First-principles data

[r2SCAN meta-GGA] Al-site Ni at the [1-10] symmetric tilt Σ3 (112) grain boundary in CsCl-type RuAl, substituting on the most compressed Al site, one solute atom per 0.87 nm² (remark: not checked against measurements; a lower, rearranged form isn't counted; the host has moments that may be an artifact): energy of the segregated solute minus that of the solute on a substitutional site in bulk RuAl = -0.13 eV
[GGA-PBEsol] Mn substituting for Al at the metastable form of the coincidence interface of RuAl(110) with O-terminated α-quartz SiO2(0001), one solute atom per 1.26 nm², matched at 10:6 surface cells, rotated by 0°, SiO2 strained by 1.1% and -1% (remark: not checked against measurements; an idealized interface, with no sites tried inside the SiO2; the partner has distorted; the clean interface may be only metastable; the interface was relaxed in a higher electronic state): min E_seg vs. substitutional solute in bulk RuAl (E_seg < 0: segregation favored) = 0.25 eV